DFT results

At the r2SCAN+rVV10 level, EuY2Te4 [P2/m, monoclinic] shows a net magnetization of 1.00 μ_B/atom.
At the r2SCAN level, RaV12S16 [Cm, monoclinic] shows a net magnetization of 0.00 μ_B/atom.